Calculated properties

Formula, Space group, Functional, Result
F3Mn, "C2/c, No. 15", r²SCAN+U, mean Mn Bader volume 7.5 Å³; mean F Bader volume 14.3 Å³
L21 AlMnRh2, -, DFT (r2SCAN), mean Rh Bader volume 19.3 Å³; mean Mn Bader volume 9.9 Å³; mean Al Bader volume 5.8 Å³